First-principles data

S substituting for Ni at the (101) twin boundary in MnP-type NiSi, one solute atom per 1.01 nm² by PBEsol (remark: not checked against measurements; the solute relaxes over 1 Å off that site) => E_seg at the most stable segregation site, relative to a substitutional site in bulk NiSi (negative if bound) -1.70 eV